First-principles data

- NiCa2 (space group Pnma, no. 62), (0 1 0) surface plane, 7.9 Å thick: HSE12s (remark: doubtful: it includes the strain energy of another functional's geometry) surface energy per unit area 0.68 J m-2